DFT results

[LDA on r2SCAN+rVV10 geometries] unsupported (111) nanosheet comprising 5 cationic layers of orthorhombic Pca21-HfO2, polar axis c, 1×2 cell, with 3 × (OH⁻ added on the positive face and H⁺ added on the negative face) per 90 Å² cell (remark: not checked against measurements): parent-crystal ΔE vs. bulk monoclinic (P21/c) = 48.6 meV per cation